First-principles data

AgGaSi5 (space group P4/mmm), lattice parameters set to AgGaAl5 values by HISS+SOC -> density of states within about 0.2 eV of the Fermi level 0.333 states/eV per atom